With rev-vdW-DF2, we obtain for a neutral vacant molybdenum site (Va_Mo) (site 3 of 3) in Mo3 S7 Te1 Zr1 in P3m1 (36 atoms per supercell) a D(E) averaged from about 0.4 eV below to about 0.4 eV above EF of 0.350 states/eV per atom.

With r2SCAN+rVV10, we obtain for a neutral Mg-on-Pd antisite (next to 6 Au, 2 Mg and 4 Pd) in Mg2Pd5Au5 in C2/m (36-atom cell) a D(E) averaged from about 0.4 eV below to about 0.4 eV above EF of 0.319 states/eV per atom.

With r2SCAN+SOC, we obtain for B2 Rh5 Sc2 Ti1 in P4/mbm a D(E) averaged from about 0.4 eV below to about 0.4 eV above EF of 0.270 states/eV per atom.

With HISS, we obtain for TiRh3 in Pm-3m a D(E) averaged from about 0.4 eV below to about 0.4 eV above EF of 0.540 states/eV per atom.

With SCAN, we obtain for Ga substituting for Ta in TaSi4C5 in P3m1 (1 in 4) a D(E) averaged from about 0.4 eV below to about 0.4 eV above EF of 0.078 states/eV per atom.

Calculations on a rhodium-on-copper substitution (Rh_Cu) (site 1 of 2) in famatinite-type Cu3AsSe4 (1 in every 12 substituted) with LDA yield a D(E) averaged from about 0.4 eV below to about 0.4 eV above EF of 0.442 states/eV per atom.

With optB88-vdW, we obtain for a neutral aluminum-on-vanadium antisite defect (Al_V) (site 1 of 2) in Al1 C2 Mg1 V4 in P-6m2 (32 atoms per supercell) a D(E) averaged from about 0.4 eV below to about 0.4 eV above EF of 0.638 states/eV per atom.

Calculations on B4 Cr1 Ta1 in P6/mmm with HSE06 yield a D(E) averaged from about 0.4 eV below to about 0.4 eV above EF of 0.150 states/eV per atom, a spin polarisation near the Fermi level of 18.07 % and a maximum atom-resolved spin moment of 2.801 μB.